DFT results

crystal, symmetry, case, method, remark, surface energy σ [J/m2]
VW₃, Fm-3m, "(110)-oriented surface, t_film = 6.6 Å", mBEEF, doubtful: it includes the strain energy of another functional's geometry, 3.50
AlCMo₂, R3m, "(11-20)-oriented surface, t_film = 4.5 Å", HSE, doubtful: it includes the strain energy of another functional's geometry, 2.61
N₄TaTi₄, I4/m, "(100)-oriented surface, t_film = 6.6 Å", WC, doubtful: it includes the strain energy of another functional's geometry, 2.65
NNi₂Si₂Sr, I4/mmm, "(100)-oriented surface, t_film = 7.6 Å", vdW-DF2, doubtful: it includes the strain energy of another functional's geometry, 1.13
AuPt₂Sr₆, P-31m, "(11-20)-oriented surface, t_film = 3.7 Å", SOGGA, doubtful: it includes the strain energy of another functional's geometry, 0.67
BaHfP₂, R-3m, "(11-20)-oriented surface, t_film = 7.8 Å", GGA-PBEsol, -, 0.89
As₂YbZn₂, P-3m1, "(11-20)-oriented surface, t_film = 8.3 Å", r²SCAN, -, 0.79
Ti4In2C, I41/amd, "(001) surface, 12.7 Å film", BLYP, doubtful: it includes the strain energy of another functional's geometry, 0.67